First-principles data

VO(AsO4) in Pnma, (001) surface, ending in 2 O (out of VO2) over V (out of VO2), O, As, 4 O, As, O, VO2 and VO2 by r2SCAN -> energy of occupied surface states above the valence band maximum 0.23 eV, isotropic part of the surface stress tensor (positive for tension) 0.8 N/m
SrV3O9 in C2221, (010)-oriented surface, terminated by 2 O, with 2 V beneath by r2SCAN -> energy of occupied surface states above the valence band maximum 0.11 eV, isotropic part of the surface stress tensor (positive for tension) 0.7 N/m
SnGeF6 in Fm-3m, (100) surface, ending in F over SnGeF4 by r2SCAN -> energy of occupied surface states above the valence band maximum 0.24 eV, isotropic part of the surface stress tensor (positive for tension) 0.8 N/m
K2NiF4-type Rb2MgF4 in I4/mmm, (116)-oriented surface, RbF-terminated, with half a layer of F and Mg beneath by r2SCAN -> energy of occupied surface states above the valence band maximum 0.53 eV, isotropic part of the surface stress tensor (positive for tension) 0.1 N/m
Fe2O2(TeO3) in P21/c, (001)-oriented surface, O-terminated, with O and Fe beneath by r²SCAN+U -> energy of occupied surface states above the valence band maximum 0.21 eV, isotropic part of the surface stress tensor (positive for tension) 0.0 N/m
AgPdGaO4 in Imma, (110)-oriented surface, terminated by half a layer of Ag, with 2 O beneath by r2SCAN -> energy of occupied surface states above the valence band maximum 0.13 eV, isotropic part of the surface stress tensor (positive for tension) 0.5 N/m
CdSiN2 in Pna21, (100)-oriented surface, N-terminated, with CdSi beneath by r2SCAN -> energy of occupied surface states above the valence band maximum 0.29 eV, lowest empty surface level below the bottom of the conduction band 0.17 eV, isotropic part of the surface stress tensor (positive for tension) -0.2 N/m
YRhO3 in Pnma, (001)-oriented surface, terminated by 2 O, with O beneath by r2SCAN -> energy of occupied surface states above the valence band maximum 0.20 eV, lowest empty surface level below the bottom of the conduction band 0.41 eV, isotropic part of the surface stress tensor (positive for tension) 1.2 N/m
Zn4B6O12S in I-43m, (100) surface, ending in half a plane of B over 2 Zn by r2SCAN -> energy of occupied surface states above the valence band maximum 1.66 eV, isotropic part of the surface stress tensor (positive for tension) -1.4 N/m
Ba3Bi2(PO4)4 in C2/c, (20-1)-oriented surface, BiO-terminated, with 3 O beneath by r2SCAN -> energy of occupied surface states above the valence band maximum 0.31 eV, lowest empty surface level below the bottom of the conduction band 1.06 eV, isotropic part of the surface stress tensor (positive for tension) 1.1 N/m
alpha-calcium tetrahydroborate in Fddd, (001)-oriented surface, terminated by 2 H, with BH2 beneath by r2SCAN -> energy of occupied surface states above the valence band maximum 0.26 eV, isotropic part of the surface stress tensor (positive for tension) 0.8 N/m
Ti2VO6 in P42/mnm, (110)-oriented surface, terminated by 3 O, with Ti4V2O6 beneath by r²SCAN+U -> energy of occupied surface states above the valence band maximum 0.46 eV, isotropic part of the surface stress tensor (positive for tension) 0.9 N/m
CaTiF5 in C2/c, (001) surface, ending in half a plane of CaF over F by r²SCAN+U -> energy of occupied surface states above the valence band maximum 0.61 eV, isotropic part of the surface stress tensor (positive for tension) -0.5 N/m
SrBi2Ta2O9 (strontium bismuth tantalum oxide) in I4/mmm, (103)-oriented surface, terminated by half a layer of SrO2, with TaO3 beneath by r2SCAN -> energy of occupied surface states above the valence band maximum 0.12 eV, isotropic part of the surface stress tensor (positive for tension) 0.0 N/m
monoclinic monocalcium gallate, (100)-oriented surface, terminated by half a layer of Ca, with O beneath by r2SCAN -> energy of occupied surface states above the valence band maximum 0.51 eV, isotropic part of the surface stress tensor (positive for tension) -0.8 N/m
La4Cu3MoO12 in P21/m, (001)-oriented surface, O-terminated, with La2MoO5 beneath by r2SCAN -> energy of occupied surface states above the valence band maximum 0.55 eV, isotropic part of the surface stress tensor (positive for tension) 0.4 N/m
MnInAlTe4 in I-4, (100) surface, ending in half a plane of Te over MnInAl by r²SCAN+rVV10 -> energy of occupied surface states above the valence band maximum 0.52 eV, isotropic part of the surface stress tensor (positive for tension) 0.0 N/m
SrCu2F8 in I422, (001) surface, ending in half a plane of Cu over 4 F by r2SCAN -> energy of occupied surface states above the valence band maximum 0.35 eV, isotropic part of the surface stress tensor (positive for tension) -1.0 N/m
rhombohedral perovskite lanthanum gallium oxide, (10-14)-oriented surface, O-terminated, with LaGaO beneath by r2SCAN -> energy of occupied surface states above the valence band maximum 0.26 eV, lowest empty surface level below the bottom of the conduction band 0.81 eV, isotropic part of the surface stress tensor (positive for tension) 1.7 N/m
α-potassium acid fluoride in I4/mcm, (112)-oriented surface, F-terminated, with K2H2F2 beneath by r2SCAN -> energy of occupied surface states above the valence band maximum 0.21 eV, isotropic part of the surface stress tensor (positive for tension) 0.1 N/m
BaSrMgAsP in Cmc21, (100)-oriented surface, BaSrMgAsP-terminated, with BaSrMgAsP beneath by r²SCAN+rVV10 -> energy of occupied surface states above the valence band maximum 0.21 eV, isotropic part of the surface stress tensor (positive for tension) -0.1 N/m
sodium cyanide phase III, (101)-oriented surface, CN-terminated, with Na beneath by r2SCAN -> energy of occupied surface states above the valence band maximum 0.16 eV, isotropic part of the surface stress tensor (positive for tension) 0.1 N/m
Ba3Lu2O6 in I4/mmm, (001) surface, ending in O over Ba by r2SCAN -> energy of occupied surface states above the valence band maximum 0.11 eV, isotropic part of the surface stress tensor (positive for tension) 1.4 N/m
La2MgVO6 in R-3, (0001) surface, ending in half a plane of Mg over LaO3 by r²SCAN+U -> energy of occupied surface states above the valence band maximum 0.15 eV, isotropic part of the surface stress tensor (positive for tension) -0.2 N/m
HfGe2O6 in C2/c, (110)-oriented surface, O-terminated, with O and Hf beneath by r2SCAN -> energy of occupied surface states above the valence band maximum 0.26 eV, isotropic part of the surface stress tensor (positive for tension) 1.8 N/m
cubic holmium sesquioxide, (201)-oriented surface, O-terminated, with Ho, HoO2, 2 O and O beneath by r2SCAN (remark: 4f levels left out) -> energy of occupied surface states above the valence band maximum 1.11 eV, lowest empty surface level below the bottom of the conduction band 0.70 eV, isotropic part of the surface stress tensor (positive for tension) -0.6 N/m
Ca2Ga2O5 in Ima2, (010) surface, ending in half a plane of O over O by r2SCAN -> energy of occupied surface states above the valence band maximum 0.21 eV, isotropic part of the surface stress tensor (positive for tension) -0.3 N/m
rock-salt CrN in Fm-3m, (311) surface, ending in half a plane of N over Cr by r2SCAN -> energy of occupied surface states above the valence band maximum 0.20 eV, isotropic part of the surface stress tensor (positive for tension) 2.0 N/m
NiFeO(PO4) in Pnma, (100)-oriented surface, O-terminated, with FeO2P beneath by r²SCAN+U -> energy of occupied surface states above the valence band maximum 0.71 eV, lowest empty surface level below the bottom of the conduction band 0.49 eV, isotropic part of the surface stress tensor (positive for tension) 0.4 N/m
X1-yttrium oxyorthosilicate, (10-1)-oriented surface, O-terminated, with 2 O beneath by r2SCAN -> energy of occupied surface states above the valence band maximum 0.25 eV, lowest empty surface level below the bottom of the conduction band 0.10 eV, isotropic part of the surface stress tensor (positive for tension) 2.3 N/m
Ca2MgAl2Si3O12 in P-1, (001)-oriented surface, O-terminated, with O and O beneath by r2SCAN -> energy of occupied surface states above the valence band maximum 0.55 eV, lowest empty surface level below the bottom of the conduction band 0.40 eV, isotropic part of the surface stress tensor (positive for tension) 3.6 N/m
ZnO (zinc monoxide) in P63mc, (21-30)-oriented surface, ZnO-terminated, with Zn2O2 beneath by r2SCAN -> energy of occupied surface states above the valence band maximum 0.14 eV, isotropic part of the surface stress tensor (positive for tension) -0.6 N/m